AuAg2In (space group I4/mmm), Ni substituting for Ag, 1 in 18 by PBEsol → density of states within about 0.4 eV of the Fermi level 0.309 states/eV per atom
ZrOsAs (space group P31m, no. 157), substitutional P on the As site (P_As) (next to 6 Os and 3 Zr), 1 in every 9 substituted by MS-B86bl (remark: doubtful: the cell's symmetry or starting geometry may have kept it from a lower structure) → density of states within about 0.4 eV of the Fermi level 0.479 states/eV per atom
Y2NbFeSi2 (space group P-4m2, no. 115) by PBEsol → density of states within about 0.4 eV of the Fermi level 0.881 states/eV per atom, spin polarisation near the Fermi level -1.19 %, largest spin moment on one atom 1.758 μB
TiCoGe (space group P31m, no. 157) by TM → density of states within about 0.4 eV of the Fermi level 0.719 states/eV per atom, spin polarisation near the Fermi level 7.45 %, largest spin moment on one atom 0.420 μB
TaPt (space group P4/nmm, no. 129), substitutional Ni on the Pt site (Ni_Pt), 1 in every 16 substituted by r2SCAN → density of states within about 0.4 eV of the Fermi level 0.460 states/eV per atom
WAs2 (tungsten diarsenide) (space group C2/m, no. 12), substitutional Cr on the W site (Cr_W), 1 in every 12 substituted by HSE12 → density of states within about 0.4 eV of the Fermi level 0.241 states/eV per atom, spin polarisation near the Fermi level -2.63 %, net spin moment of the cell 2.715 μB, largest spin moment on one atom 3.115 μB
hexagonal MnFeP, neutral P-on-Fe antisite (P_Fe), 27-atom simulation cell by HISS → density of states within about 0.4 eV of the Fermi level 0.241 states/eV per atom, spin polarisation near the Fermi level 27.53 %, net spin moment of the cell 44.97 μB, largest spin moment on one atom 3.902 μB
In4NAs3 (space group Amm2, no. 38) by HSE06 → density of states within about 0.4 eV of the Fermi level 0.107 states/eV per atom
ordered Ta1.5Nb0.5Mo (space group P4/mmm, no. 123), neutral Nb-on-Ta antisite (Nb_Ta) (8-fold site), 24-atom simulation cell by HSE06 → density of states within about 0.4 eV of the Fermi level 0.834 states/eV per atom
HfNbAu (space group P4/nmm, no. 129) by TM → density of states within about 0.4 eV of the Fermi level 0.782 states/eV per atom
Ni12AgSn3 (space group P4/mmm, no. 123), substitutional Co on the Ni site (Co_Ni) (site 1 of 5), 8.33% Co doping by optB88-vdW → density of states within about 0.4 eV of the Fermi level 1.063 states/eV per atom, spin polarisation near the Fermi level -27.44 %, net spin moment of the cell 3.253 μB, largest spin moment on one atom 1.680 μB
Ti4PdS8 (space group C2/m, no. 12), substitutional Br on the S site (Br_S) (site 1 of 3), 1 in every 16 substituted by HSE06 → density of states within about 0.4 eV of the Fermi level 0.280 states/eV per atom
VCrFeSi (space group F-43m), neutral V-on-Fe antisite, 32-atom cell by MS-B86bl → density of states within about 0.4 eV of the Fermi level 0.668 states/eV per atom, spin polarisation near the Fermi level -50.90 %, largest spin moment on one atom 0.724 μB
MgCu2O3 (space group Pmmn), N substituting for O (5-fold site), 16.7% N by r2SCAN → density of states within about 0.4 eV of the Fermi level 0.343 states/eV per atom
YZr2Pt9 (space group P4/mmm) by HSE06 → density of states within about 0.4 eV of the Fermi level 0.282 states/eV per atom
NbIrCo (space group Cmcm, no. 63) by SOGGA → density of states within about 0.4 eV of the Fermi level 0.713 states/eV per atom
SrNi2Ge2 (space group Fmmm, no. 69) by HSE06 → density of states within about 0.4 eV of the Fermi level 0.442 states/eV per atom
ScRhCu2 (space group P4/mmm, no. 123), neutral Rh-on-Cu antisite (Rh_Cu), 32-atom simulation cell by r²SCAN+SOC → density of states within about 0.4 eV of the Fermi level 0.181 states/eV per atom
Ba2Pt3Ga (space group Pmm2, no. 25) by HSE06 → density of states within about 0.4 eV of the Fermi level 0.400 states/eV per atom
Ti3Cr5 (space group Im-3m) by optB88-vdW (remark: doubtful) → density of states within about 0.4 eV of the Fermi level 1.376 states/eV per atom, spin polarisation near the Fermi level -17.68 %, largest spin moment on one atom 0.643 μB
SrRuNiO6 (space group P312), Mn substituting for Ru, 25% Mn by r2SCAN → density of states within about 0.4 eV of the Fermi level 0.313 states/eV per atom, spin polarisation near the Fermi level 88.26 %, net spin moment of the cell 7 μB, largest spin moment on one atom 2.157 μB
CoV2S4 (space group C2/m) by r2SCAN → density of states within about 0.4 eV of the Fermi level 0.617 states/eV per atom, shear modulus (Hill average) 83.32 GPa, Young's modulus (Hill average) 201.8 GPa, Poisson's ratio (Hill average) 0.211, longitudinal speed of sound in a polycrystal 6.901 km/s, transverse speed of sound in a polycrystal 4.176 km/s
Ag2Cu7Al3 (space group Imm2, no. 44) by HSEsol → density of states within about 0.4 eV of the Fermi level 0.230 states/eV per atom
Sc7Si2Te2 (space group Imm2, no. 44), substitutional Br on the Te site (Br_Te) (7-fold site), 1 in every 6 substituted by HISS → density of states within about 0.4 eV of the Fermi level 0.540 states/eV per atom